Simulation summary

Calculations on a surface Mo atom (bonded to 10 Mo, and to N and Ta of the adsorbate; 0.2 Å above the adsorbate-free surface's top heavy atom; one of 3 alike) beside intact adsorbed Ta(NMe2)5 on pristine Mo(110) (surface coverage 0.89 nm⁻²) with RPBE ΔSCF on r²SCAN+rVV10 geometries (remark: its lab check passed, but had no case like this; partly dissociated, with a bond stretched by over 18%; at best metastable, as a reacted form is lower) yield a Mo 3d5/2 core-level binding energy (CLBE, Fermi-level reference, aligned to one measured peak) of 227.78 eV and a XPS chemical shift of Mo 3d5/2 from the substrate component of -0.11 eV.